Crystal, Symmetry, Case, Method, Remark, Result
gas-phase reaction Ir(CO)4 → Ir(CO)3 + CO, -, -, a collision-limit estimate on r²SCAN-D4//PBE0-D3(BJ), not checked against measurements, log10 of an upper bound on the high-pressure rate constant in s⁻¹ (200 °C) 1.7; log10 of an upper bound on the high-pressure rate constant in s⁻¹ (300 °C) 4.6; log10 of an upper bound on the high-pressure rate constant in s⁻¹ (400 °C) 6.6
TaAs, I4₁md, "freestanding (112) thin film (t = 0.45 nm), asymmetric slab of 4 atomic layers, Ta-terminated top surface, T = 300 K, transport along [11̄0]", PBEsol + non-self-consistent spin-orbit coupling on rescaled r²SCAN geometries, not checked against measurements; very sensitive to the Fermi level, ballistic conductance per width (Fermi level shifted by -0.2 eV) 2.76 G₀/nm; ballistic conductance per width (Fermi level shifted by -0.1 eV) 1.33 G₀/nm; ballistic conductance per width (Fermi level shifted by +0.1 eV) 0.898 G₀/nm; ballistic conductance per width (Fermi level shifted by +0.2 eV) 1.79 G₀/nm
InGaZnO₄, P2/m, "Mn-on-Ga substitution (Mn_Ga), cation-ordered structure, total magnetic moment 3 μB for q = +1 and 4 μB for q = 0", HISS, -, mass-weighted displacement ΔQ between the charge states (+1/0) 3.06 amu^½ Å; largest displacement of an atom between the charge states (+1/0) 0.30 Å
4H-SiC, P63mc, "O on C's site next to interstitial O, 4H polytype, charge +2, Cs symmetry, atom: the defect's O nearest to Si, with 3 Si and 1 O as neighbours", DFT-r2SCAN, -, "single-atom (Einstein) wavenumber (stiffest axis, with all other atoms held) 611 cm-1; single-atom (Einstein) wavenumber (middle axis, with all other atoms held) 570 cm-1; single-atom (Einstein) wavenumber (softest axis, with all other atoms held) 378 cm-1"
homogeneous gas reaction AlF₃ + SiCl₃ → AlF₂ + SiCl₃F (abstraction route), -, -, ωB97M-V//ωB97X-D3(BJ), this method missed its lab check on activation energies; a lower saddle may exist, "activation enthalpy at 298 K (from separated reactants, doublet path) 21.1 kJ/mol"
gas-phase protolysis Si(CH3)3(N(CH3)2) + N2H4 → Si(CH3)2(N(CH3)2)(NHNH2) + CH4, -, -, ωB97M-V//ωB97X-D3(BJ), -, reaction enthalpy at 298 K -71.6 kJ/mol; Gibbs energy of reaction at 100 °C and 1 bar -62.6 kJ/mol; Gibbs energy of reaction at 200 °C and 1 bar -60.0 kJ/mol; Gibbs energy of reaction at 300 °C and 1 bar -57.3 kJ/mol; Gibbs energy of reaction at 400 °C and 1 bar -54.7 kJ/mol
pristine Ge(100) in the p(2×2) asymmetric-dimer structure, -, "recoil ejection of Ge from the surface, kick along the outward normal to the Ge atom, which has 4 Ge-Ge bonds to the surface and lies 1.62 Å below the highest atom, 1.28 nm² cell at 0 K", r²SCAN molecular dynamics, not checked against measurements, outward kinetic energy left to the Ge once it has escaped (estimated after a recoil of 9.06 eV) 0.14 eV; outward kinetic energy left to the Ge once it has escaped (estimated after a recoil of 9.558 eV) 0.91 eV
amorphous Al₂O₃ slab bearing 7.2 OH per square nanometer of surface, -, "band of the bend of OH bonded to two Al (the 4th highest in wavenumber of 6 such; one mode per cell), 1.1 nm² surface cell", DFT-PBEsol, "not checked against measurements; one small patch, and a learned potential made the glass", "infrared intensity (per cell, field normal to the surface) 37 km/mol"
TiC, Fm-3m, "cleavage on the (110) plane, cut between atomic planes 1.53 Å apart, with Ti and C outermost on both sides", DFT-r2SCAN, -, traction (at a rigid opening of 1.4 Å) 31.3 GPa; traction (at a rigid opening of 1.9 Å) 17.6 GPa; traction (at a rigid opening of 2.6 Å) 7.06 GPa; traction (at a rigid opening of 3.6 Å) 1.81 GPa
amorphous TiO₂ surface bearing 4.1 OH groups per nm², -, "reaction butanal → C4H7O* + H* (as an enolate), surface cell area 1.46 nm²", r²SCAN+rVV10, not checked against measurements; one patch of a glass that a learned potential made, "reaction energy (from the separated reactants to the adsorbed products, with the surface annealed) -0.66 eV"
the gas-phase dissociative electron attachment e⁻ + P(SH) → P + SH⁻, -, -, ωB97M-V//ωB97X-D3(BJ), not checked against measurements; a ground state's spin is unsure, thermochemical threshold energy at 0 K 0.52 eV
reaction Al(CH3CH(CH2)CH3)2(Cp)* → Al(CH3CH(CH2)CH3)2* + (Cp)* on Al-terminated Al3Ta(110), -, -, harmonic transition-state theory on rev-vdW-DF2, "this method missed its lab check on barriers; the barrier may be too low, as DFT didn't follow the whole path", "log10 of the forward rate constant in s⁻¹ (200 °C) 11.5; log10 of the forward rate constant in s⁻¹ (300 °C) 11.7; log10 of the forward rate constant in s⁻¹ (400 °C) 11.9; log10 of the backward rate constant in s⁻¹ (300 °C, per site at unit coverages) 4.6; log10 of the reaction probability per collision from the gas (300 °C) 0.0"